Simulation summary

Task: estimate the ωB97M-V/SMD//B3LYP-D4 result for the third transition state in the aqueous cleavage of the Si-N bond of Si(NH2)2F-NHSiH3 (a cluster model of silicon nitride) by F⁻ (6 further explicit waters, etchant at 1 mol/L, associative path; at this point: H transfer).
Answer: Si-N Wiberg bond order (bond to the leaving group) 0.69, intrinsic atomic orbital charge on the central Si 1.79 e and intrinsic atomic orbital charge on the leaving N -1.16 e

Q: What does ωB97M-V/SMD//B3LYP-D4 give for the first transition state in the aqueous cleavage of the Si-N bond of Si(NH2)2F-NHSiH3 (a cluster model of silicon nitride) by HF with acetic acid (3 further explicit waters, etchant at 1 mol/L, its parts already together, associative path; at this point: Si-F forms)?
A: The Si-N Wiberg bond order (bond to the leaving group) is 0.82, the intrinsic atomic orbital charge on the central Si is 1.87 e, the intrinsic atomic orbital charge on the leaving N is -1.20 e and the Si-F Wiberg bond order (forming bond) is 0.10.

Task: estimate the ωB97M-V/SMD//B3LYP-D4 result for the second transition state in the aqueous cleavage of the Si-N bond of SiF3-N(SiH3)2 (a cluster model of silicon nitride) by HF2⁻ (3 further explicit waters, etchant at 1 mol/L, associative path; at this point: Si-F forms and H transfer).
Answer: Si-N Wiberg bond order (bond to the leaving group) 0.65, intrinsic atomic orbital charge on the central Si 1.96 e, intrinsic atomic orbital charge on the leaving N -1.34 e and Si-F Wiberg bond order (forming bond) 0.18

Task: estimate the ωB97M-V/SMD//B3LYP-D4 result for the second transition state in the aqueous cleavage of the Si-N bond of Si(NHSiH3)3-NH2 (a cluster model of silicon nitride) by two HF (3 further explicit waters, etchant at 1 mol/L, its parts already together, associative path; at this point: Si-N breaks).
Answer: Si-N Wiberg bond order (bond to the leaving group) 0.13, intrinsic atomic orbital charge on the central Si 1.81 e and intrinsic atomic orbital charge on the leaving N -0.84 e

Q: What does ωB97M-V/SMD//B3LYP-D4 give for the third intermediate in the aqueous cleavage of the Si-N bond of Si(NH2)3-N(SiH3)2 (a cluster model of silicon nitride) by HF (3 further explicit waters, etchant at 1 mol/L, associative path; at this point: adduct)?
A: The Si-N Wiberg bond order (bond to the leaving group) is 0.58, the intrinsic atomic orbital charge on the central Si is 1.75 e and the intrinsic atomic orbital charge on the leaving N is -1.31 e.

Q: What does ωB97M-V/SMD//B3LYP-D4 give for TS1 of Si(NHSiH3)3-NH2 + H2O (silicon nitride cluster model, Si–N cleavage, HF-assisted, aq.) (3 further explicit waters, etchant at 1 mol/L, associative path; at this point: Si-O forms and H transfer)?
A: The Si-N Wiberg bond order (bond to the leaving group) is 0.52, the intrinsic atomic orbital charge on the central Si is 1.73 e, the intrinsic atomic orbital charge on the leaving N is -0.77 e and the Si-O Wiberg bond order (forming bond) is 0.19.

Task: estimate the ωB97M-V/SMD//B3LYP-D4 result for aqueous Si(NH2)2-NH in the ring Si(NH2)2NH(SiH2NH) (before any attack on the bond shown by the dash).
Answer: Si-N Wiberg bond order (bond to the leaving group) 0.72, intrinsic atomic orbital charge on the central Si 1.74 e, intrinsic atomic orbital charge on the leaving N -1.22 e, HOMO energy -9.117 eV and LUMO energy (may be a diffuse state) 0.886 eV

Q: What does ωB97M-V/SMD//B3LYP-D4 give for the third intermediate in the aqueous cleavage of the Si-N bond of Si(NH2)3-NHSi(NH2)3 (a cluster model of silicon nitride) by HF (3 further explicit waters, etchant at 1 mol/L, associative path; at this point: adduct)?
A: The Si-N Wiberg bond order (bond to the leaving group) is 0.35, the intrinsic atomic orbital charge on the central Si is 1.77 e, the intrinsic atomic orbital charge on the leaving N is -0.95 e and the Si-F Wiberg bond order (new bond) is 0.49.

Task: estimate the ωB97M-V/SMD//B3LYP-D4 result for the first transition state in the aqueous cleavage of the Si-N bond of Si(OH)-NH at a corner of the cage Si4(NH)6, whose other corners bear H (a cluster model of silicon nitride) by HF (3 further explicit waters, etchant at 1 mol/L, associative path; at this point: Si-F forms).
Answer: Si-N Wiberg bond order (bond to the leaving group) 0.53, intrinsic atomic orbital charge on the central Si 1.78 e, intrinsic atomic orbital charge on the leaving N -0.95 e and Si-F Wiberg bond order (forming bond) 0.13

Task: estimate the ωB97M-V/SMD//B3LYP-D4 result for the intermediate in the aqueous cleavage of the Si-N bond of Si(OH)3-NHSiH3 (a cluster model of silicon nitride) by F⁻ (no further explicit waters, etchant at 1 mol/L, associative path; at this point: adduct).
Answer: Si-N Wiberg bond order (bond to the leaving group) 0.72, intrinsic atomic orbital charge on the central Si 1.86 e, intrinsic atomic orbital charge on the leaving N -1.20 e and Si-F Wiberg bond order (new bond) 0.41

Q: What does ωB97M-V/SMD//B3LYP-D4 give for the second transition state in the aqueous cleavage of the Si-N bond of SiF3-NHSi(OH)3 (a cluster model of silicon nitride) by HF with H3O⁺ (3 further explicit waters, etchant at 1 mol/L, its parts already together, associative path; at this point: H transfer)?
A: The Si-N Wiberg bond order (bond to the leaving group) is 0.62, the intrinsic atomic orbital charge on the central Si is 2.04 e and the intrinsic atomic orbital charge on the leaving N is -1.11 e.

Task: estimate the ωB97M-V/SMD//B3LYP-D4 result for the first transition state of the Si-N bond-breaking wet-etch reaction of Si(NH2)3-NH2 (SiN_x cluster model) with aqueous HF2⁻ (3 further explicit waters, etchant at 1 mol/L, associative path; at this point: Si-F forms).
Answer: Si-N Wiberg bond order (bond to the leaving group) 0.80, intrinsic atomic orbital charge on the central Si 1.75 e, intrinsic atomic orbital charge on the leaving N -1.01 e and Si-F Wiberg bond order (forming bond) 0.17

Q: What does ωB97M-V/SMD//B3LYP-D4 give for the third intermediate in the aqueous cleavage of the Si-N bond of Si(NH2)3-NH2 (a cluster model of silicon nitride) by water (helped by H2PO4⁻) (3 further explicit waters, etchant at 1 mol/L, associative path; at this point: adduct)?
A: The Si-N Wiberg bond order (bond to the leaving group) is 0.44, the intrinsic atomic orbital charge on the central Si is 1.71 e and the intrinsic atomic orbital charge on the leaving N is -0.76 e.

Q: What does ωB97M-V/SMD//B3LYP-D4 give for the first intermediate in the aqueous cleavage of the Si-N bond of Si(NHSiH3)3-NH2 (a cluster model of silicon nitride) by water (helped by acetic acid) (3 further explicit waters, etchant at 1 mol/L, associative path; at this point: adduct)?
A: The Si-N Wiberg bond order (bond to the leaving group) is 0.42, the intrinsic atomic orbital charge on the central Si is 1.71 e, the intrinsic atomic orbital charge on the leaving N is -0.76 e and the Si-O Wiberg bond order (new bond) is 0.42.

Q: What does ωB97M-V/SMD//B3LYP-D4 give for the third transition state in the aqueous cleavage of the Si-N bond of Si(OH)3-NHSiH3 (a cluster model of silicon nitride) by water (helped by H2PO4⁻) (3 further explicit waters, etchant at 1 mol/L, associative path; at this point: Si-N breaks)?
A: The Si-N Wiberg bond order (bond to the leaving group) is 0.19, the intrinsic atomic orbital charge on the central Si is 1.89 e and the intrinsic atomic orbital charge on the leaving N is -0.98 e.

Q: What does ωB97M-V/SMD//B3LYP-D4 give for the third intermediate in the aqueous cleavage of the Si-N bond of Si(OH)2F-NHSiH3 (a cluster model of silicon nitride) by water (3 further explicit waters, in pure water, associative path; at this point: adduct)?
A: The Si-N Wiberg bond order (bond to the leaving group) is 0.42, the intrinsic atomic orbital charge on the central Si is 1.91 e and the intrinsic atomic orbital charge on the leaving N is -0.94 e.

Task: estimate the ωB97M-V/SMD//B3LYP-D4 result for the fifth transition state in the aqueous cleavage of the Si-N bond of Si(NH2)2F-NHSiH3 (a cluster model of silicon nitride) by H3PO4 with H3O⁺ (3 further explicit waters, etchant at 1 mol/L, its parts already together, associative path; at this point: H transfer).
Answer: Si-N Wiberg bond order (bond to the leaving group) 0.48, intrinsic atomic orbital charge on the central Si 1.81 e and intrinsic atomic orbital charge on the leaving N -0.92 e

Task: estimate the ωB97M-V/SMD//B3LYP-D4 result for the second intermediate in the aqueous cleavage of the Si-N bond of Si(NHSiH3)2(OH)-NHSiH3 (a cluster model of silicon nitride) by HF with H3PO4 (3 further explicit waters, etchant at 1 mol/L, its parts already together, associative path; at this point: adduct).
Answer: Si-N Wiberg bond order (bond to the leaving group) 0.41, intrinsic atomic orbital charge on the central Si 1.76 e and intrinsic atomic orbital charge on the leaving N -0.93 e

Task: estimate the ωB97M-V/SMD//B3LYP-D4 result for the second transition state for Si-N bond cleavage in the silicon nitride cluster model Si(NH2)2F-NHSiH3 by H3PO4 in water (6 further explicit waters, etchant at 1 mol/L, associative path; at this point: H transfer).
Answer: Si-N Wiberg bond order (bond to the leaving group) 0.81, intrinsic atomic orbital charge on the central Si 1.81 e and intrinsic atomic orbital charge on the leaving N -1.17 e

Q: What does ωB97M-V/SMD//B3LYP-D4 give for the fifth intermediate in the aqueous cleavage of the Si-N bond of Si(NH2)2F-NHSiH3 (a cluster model of silicon nitride) by HF2⁻ with NH4⁺ (3 further explicit waters, etchant at 1 mol/L, its parts already together, associative path; at this point: adduct)?
A: The Si-N Wiberg bond order (bond to the leaving group) is 0.43, the intrinsic atomic orbital charge on the central Si is 1.88 e and the intrinsic atomic orbital charge on the leaving N is -0.94 e.

Task: estimate the ωB97M-V/SMD//B3LYP-D4 result for the fourth intermediate in the aqueous cleavage of the Si-N bond of Si(NH2)3-NHSi(NH2)3 (a cluster model of silicon nitride) by acid hydrolysis with H3O⁺ (3 further explicit waters, etchant at 1 mol/L, associative path; at this point: adduct).
Answer: Si-N Wiberg bond order (bond to the leaving group) 0.55, intrinsic atomic orbital charge on the central Si 1.75 e, intrinsic atomic orbital charge on the leaving N -0.97 e and Si-O Wiberg bond order (new bond) 0.79

Q: What does ωB97M-V/SMD//B3LYP-D4 give for the first Si-N cleavage intermediate (silicon nitride cluster model Si(NHSiH3)2(NH2)-NH2, etching species HF2⁻, aqueous) (3 further explicit waters, etchant at 1 mol/L, associative path; at this point: adduct)?
A: The Si-N Wiberg bond order (bond to the leaving group) is 0.76, the intrinsic atomic orbital charge on the central Si is 1.75 e, the intrinsic atomic orbital charge on the leaving N is -1.01 e and the Si-F Wiberg bond order (new bond) is 0.45.

Q: What does ωB97M-V/SMD//B3LYP-D4 give for the first intermediate in silicon nitride etching by aqueous HF, modeled as Si-N cleavage in the Si(NH2)2(OH)-N(SiH3)2 cluster (3 further explicit waters, etchant at 1 mol/L, associative path; at this point: adduct)?
A: The Si-N Wiberg bond order (bond to the leaving group) is 0.66, the intrinsic atomic orbital charge on the central Si is 1.81 e, the intrinsic atomic orbital charge on the leaving N is -1.34 e and the Si-F Wiberg bond order (new bond) is 0.50.

Task: estimate the ωB97M-V/SMD//B3LYP-D4 result for the fifth transition state in the aqueous cleavage of the Si-N bond of Si(NH2)2(OH)-N(SiH3)2 (a cluster model of silicon nitride) by water (helped by H3PO4) (3 further explicit waters, etchant at 1 mol/L, associative path; at this point: Si-O breaks).
Answer: Si-N Wiberg bond order (bond to the leaving group) 0.67, intrinsic atomic orbital charge on the central Si 1.76 e and intrinsic atomic orbital charge on the leaving N -1.33 e